Simulation summary

formula; symmetry; functional; result
Bi4 Sn1 Sr2; I4/mmm, #139; r2SCAN+rVV10; "electric field gradient V_zz at Sr 2.79 ×10²¹ V/m²; η_Q(Sr) 0.15; modulus of the strontium nuclear quadrupole coupling e²Qq/h 20.6 MHz; highest-frequency Sr NQR line 3.42 MHz; electric field gradient V_zz at Sn 19.0 ×10²¹ V/m²; η_Q(Sn) 0.00"
Cu1 Ge2 Ru1 Sr1; I-4m2, #119; r²SCAN; "electric field gradient V_zz at Sr -2.88 ×10²¹ V/m²; η_Q(Sr) 0.00; modulus of the strontium nuclear quadrupole coupling e²Qq/h 21.2 MHz; highest-frequency Sr NQR line 3.53 MHz; electric field gradient V_zz at Ru -5.70 ×10²¹ V/m²; η_Q(Ru) 0.00"
Rb2 Sc1 Se4 U1; P2/m, #10; r2SCAN+rVV10; "electric field gradient V_zz at Sc 0.74 ×10²¹ V/m²; η_Q(Sc) 0.74; modulus of the scandium nuclear quadrupole coupling e²Qq/h 3.94 MHz; highest-frequency Sc NQR line 0.796 MHz"
Ag3 F3 O3 Ru1; R3, #146; r²SCAN; "electric field gradient V_zz at Ru -4.89 ×10²¹ V/m²; η_Q(Ru) 0.00; modulus of the ruthenium nuclear quadrupole coupling e²Qq/h 54.4 MHz; highest-frequency Ru NQR line 16.3 MHz; electric field gradient V_zz at O 5.80 ×10²¹ V/m²; η_Q(O) 0.89"
Ca2 Ir1 N2 Rh1; Pmmm, #47; r²SCAN; "electric field gradient V_zz at Ca 0.46 ×10²¹ V/m²; η_Q(Ca) 0.24; modulus of the calcium nuclear quadrupole coupling e²Qq/h 0.457 MHz; highest-frequency Ca NQR line 0.097 MHz; electric field gradient V_zz at Rh -15.2 ×10²¹ V/m²; η_Q(Rh) 0.01"
B1 Ir3 Mg3 Zn2; P-62m, #189; r²SCAN; "electric field gradient V_zz at Mg -0.57 ×10²¹ V/m²; η_Q(Mg) 0.20; modulus of the magnesium nuclear quadrupole coupling e²Qq/h 2.75 MHz; highest-frequency Mg NQR line 0.819 MHz; electric field gradient V_zz at Zn 12.4 ×10²¹ V/m²; η_Q(Zn) 0.00"
Ag9 In1 Zn2; P4/mmm, #123; r²SCAN; "electric field gradient V_zz at In -0.49 ×10²¹ V/m²; η_Q(In) 0.00; modulus of the indium nuclear quadrupole coupling e²Qq/h 9.09 MHz; highest-frequency In NQR line 1.51 MHz"
ScPd3Ga; Cmcm; r²SCAN; "electric field gradient V_zz at Sc 0.99 ×10²¹ V/m²; η_Q(Sc) 0.30; modulus of the scandium nuclear quadrupole coupling e²Qq/h 5.28 MHz; highest-frequency Sc NQR line 1.12 MHz; electric field gradient V_zz at Ga 2.05 ×10²¹ V/m²; η_Q(Ga) 0.32"
Zn2NiTeO6; C2/c; r2SCAN+U; "electric field gradient V_zz at Zn 4.99 ×10²¹ V/m²; η_Q(Zn) 0.65; modulus of the zinc nuclear quadrupole coupling e²Qq/h 14.7 MHz; highest-frequency Zn NQR line 4.12 MHz; electric field gradient V_zz at Ni -0.39 ×10²¹ V/m²; η_Q(Ni) 0.66"
Ag1 Ba2 Hf1 S5; Cmc21, #36; r2SCAN+rVV10; "electric field gradient V_zz at Ag -8.17 ×10²¹ V/m²; η_Q(Ag) 0.40; electric field gradient V_zz at Hf -12.2 ×10²¹ V/m²; η_Q(Hf) 0.67; modulus of the hafnium nuclear quadrupole coupling e²Qq/h 997 MHz; highest-frequency Hf NQR line 203 MHz"
Cu3 Pd3 Ti2; R32, #155; r²SCAN; "electric field gradient V_zz at Ti 1.27 ×10²¹ V/m²; η_Q(Ti) 0.00; modulus of the titanium nuclear quadrupole coupling e²Qq/h 7.58 MHz; highest-frequency Ti NQR line 1.62 MHz; electric field gradient V_zz at Pd -3.87 ×10²¹ V/m²; η_Q(Pd) 0.76"
La1 Mo1 P2 Ru1; I-4m2, #119; r²SCAN; "electric field gradient V_zz at La -11.0 ×10²¹ V/m²; η_Q(La) 0.00; modulus of the lanthanum nuclear quadrupole coupling e²Qq/h 54.9 MHz; highest-frequency La NQR line 11.8 MHz; electric field gradient V_zz at Mo 9.73 ×10²¹ V/m²; η_Q(Mo) 0.00"
Y2Ru2Sn; Immm; r²SCAN; "electric field gradient V_zz at Sn 17.1 ×10²¹ V/m²; η_Q(Sn) 0.82"
V5Ru6Si; P2/m; r²SCAN; "electric field gradient V_zz at Si -0.96 ×10²¹ V/m²; η_Q(Si) 0.75"
NH4Be(NH3)F3·NH3; P212121; r2SCAN+rVV10; "electric field gradient V_zz at Be 0.058 ×10²¹ V/m²; η_Q(Be) 0.20; modulus of the beryllium nuclear quadrupole coupling e²Qq/h 0.075 MHz; highest-frequency Be NQR line 0.038 MHz"
Cr3 V1 W4; P4/mmm, #123; r²SCAN; "electric field gradient V_zz at V 1.27 ×10²¹ V/m²; η_Q(V) 0.00; modulus of the vanadium nuclear quadrupole coupling e²Qq/h 1.60 MHz; highest-frequency V NQR line 0.343 MHz"
Ge4 La2 Ni3 Pd1; P-4m2, #115; r²SCAN; "electric field gradient V_zz at La 2.89 ×10²¹ V/m²; η_Q(La) 0.07; modulus of the lanthanum nuclear quadrupole coupling e²Qq/h 14.4 MHz; highest-frequency La NQR line 3.08 MHz; electric field gradient V_zz at Pd 2.30 ×10²¹ V/m²; η_Q(Pd) 0.00"
Li2SO4·H2O; P21; r²SCAN; "electric field gradient V_zz at S -0.71 ×10²¹ V/m²; η_Q(S) 0.22; modulus of the sulfur nuclear quadrupole coupling e²Qq/h 1.19 MHz; highest-frequency S NQR line 0.602 MHz"
Ga3 Ni2 Zr1; P6/mmm, #191; r²SCAN; "electric field gradient V_zz at Zr 7.11 ×10²¹ V/m²; η_Q(Zr) 0.00; modulus of the zirconium nuclear quadrupole coupling e²Qq/h 30.2 MHz; highest-frequency Zr NQR line 9.07 MHz; electric field gradient V_zz at Ni -0.61 ×10²¹ V/m²; η_Q(Ni) 0.00"
MgZrNi2; P4/mmm; r²SCAN; "electric field gradient V_zz at Mg -0.60 ×10²¹ V/m²; η_Q(Mg) 0.00; modulus of the magnesium nuclear quadrupole coupling e²Qq/h 2.91 MHz; highest-frequency Mg NQR line 0.873 MHz; electric field gradient V_zz at Zr 0.42 ×10²¹ V/m²; η_Q(Zr) 0.00"
In7 Y1; Fm-3m, #225; r²SCAN; electric field gradient V_zz at Y 0.00 ×10²¹ V/m²
Cr1 Cu1 Sr1 Te3; Cmcm, #63; r2SCAN+rVV10; "electric field gradient V_zz at Sr -1.05 ×10²¹ V/m²; η_Q(Sr) 0.38; modulus of the strontium nuclear quadrupole coupling e²Qq/h 7.75 MHz; highest-frequency Sr NQR line 1.28 MHz; electric field gradient V_zz at Cu 0.82 ×10²¹ V/m²; η_Q(Cu) 0.40"
As4 Ge1 Sr4; P42/nmc, #137; r2SCAN+rVV10; "electric field gradient V_zz at Sr -2.65 ×10²¹ V/m²; η_Q(Sr) 0.63; modulus of the strontium nuclear quadrupole coupling e²Qq/h 19.5 MHz; highest-frequency Sr NQR line 3.15 MHz; electric field gradient V_zz at Ge 0.178 ×10²¹ V/m²; η_Q(Ge) 0.00"
Lu2O2ICl; C2/m; r2SCAN+rVV10; "electric field gradient V_zz at I -9.43 ×10²¹ V/m²; η_Q(I) 0.10; modulus of the iodine nuclear quadrupole coupling e²Qq/h 157 MHz; highest-frequency I NQR line 47.0 MHz; electric field gradient V_zz at Cl 3.31 ×10²¹ V/m²; η_Q(Cl) 0.73"
Ac1 Cl4 Li1; I41/a, #88; r2SCAN+rVV10; "electric field gradient V_zz at Li 0.058 ×10²¹ V/m²; η_Q(Li) 0.00; modulus of the lithium nuclear quadrupole coupling e²Qq/h 0.057 MHz; highest-frequency Li NQR line 0.028 MHz; electric field gradient V_zz at Ac -7.13 ×10²¹ V/m²; η_Q(Ac) 0.00"
La6 P2 Sb1 Se3; C2/m, #12; r2SCAN+rVV10; "electric field gradient V_zz at Sb 1.67 ×10²¹ V/m²; η_Q(Sb) 0.27; modulus of the antimony nuclear quadrupole coupling e²Qq/h 21.9 MHz; highest-frequency Sb NQR line 6.47 MHz; electric field gradient V_zz at P 0.46 ×10²¹ V/m²; η_Q(P) 0.29"
CsCdBi; P4/nmm; r2SCAN+rVV10; "electric field gradient V_zz at Bi -4.85 ×10²¹ V/m²; η_Q(Bi) 0.00; modulus of the bismuth nuclear quadrupole coupling e²Qq/h 49.5 MHz; highest-frequency Bi NQR line 8.26 MHz"
Cl6 In1 Na1 Th1; P-31c, #163; r2SCAN+rVV10; "electric field gradient V_zz at Cl 3.03 ×10²¹ V/m²; η_Q(Cl) 0.79; modulus of the chlorine nuclear quadrupole coupling e²Qq/h 5.99 MHz; highest-frequency Cl NQR line 3.29 MHz"
B2 Ca1 Co1 Ru1; I-4m2, #119; r²SCAN; "electric field gradient V_zz at B 1.61 ×10²¹ V/m²; η_Q(B) 0.33; modulus of the boron nuclear quadrupole coupling e²Qq/h 1.58 MHz; highest-frequency B NQR line 0.806 MHz"
SrLa2MgN; P4/mmm; r2SCAN+rVV10; "electric field gradient V_zz at Sr -9.02 ×10²¹ V/m²; η_Q(Sr) 0.00; modulus of the strontium nuclear quadrupole coupling e²Qq/h 66.5 MHz; highest-frequency Sr NQR line 11.1 MHz; electric field gradient V_zz at La -32.9 ×10²¹ V/m²; η_Q(La) 0.18"
Cd1 Na1 O4 P1; Pnma, #62; r²SCAN; "electric field gradient V_zz at P -1.14 ×10²¹ V/m²; η_Q(P) 0.58"
CrB-type VB; Cmcm, #63; r²SCAN; "electric field gradient V_zz at V -1.21 ×10²¹ V/m²; η_Q(V) 0.93; modulus of the vanadium nuclear quadrupole coupling e²Qq/h 1.53 MHz; highest-frequency V NQR line 0.297 MHz; electric field gradient V_zz at B 0.11 ×10²¹ V/m²; η_Q(B) 0.04"